DFT results

r²SCAN gives Sc7Sn3N2 [Cmmm, orthorhombic] a field gradient Vzz (N) of 1.03 ×10²¹ V/m², a field gradient's asymmetry (N) of 0.94, a quadrupole coupling size (N) of 0.507 MHz and a highest NQR line (N) of 0.500 MHz.